Calculated properties

[r2SCAN+D3(BJ)-ATM] AuScF4 [P4/mmm, no. 123] (remark: doubtful): directional harmonic mean hole mass ⟨1/m_h*⟩⁻¹ = 2.405 m_e
[GGA-PBEsol] BaSrNI [P-3m1, no. 164] (remark: doubtful): directional harmonic mean hole mass ⟨1/m_h*⟩⁻¹ = 3.536 m_e